Calculated properties

RPBE//r2SCAN+rVV10 gives the reaction Si-H* + Si(nPr)Cl3 → Si-Si(nPr)Cl2* + HCl (ligand exchange on a hydrogen-ended surface) on 2×1-reconstructed Si(100) with each dimer atom terminated by one H (surface cell area 1.18 nm²) (remark: not checked against measurements) a ΔE‡ (from the adsorbed state) of 2.48 eV, a relative energy of the transition state (zero = separated reactants) of 2.72 eV, a reverse barrier from the adsorbed products of 1.60 eV and a max(E<sub>j</sub> − E<sub>i</sub>) over all states i and later states j of the reaction path, including the desorbed state of 2.72 eV.